First-principles data

Calculations on LiGdO$_{2}$ [Pnma, no. 62] with r2SCAN yield a bulk modulus B of 119 GPa.